Within r2SCAN, a P-for-O substitution (PO) in Ba2Y2Ge2O [I4/mmm] (substitution level 1/5) is found to have an energy of substitution of 4.7 eV.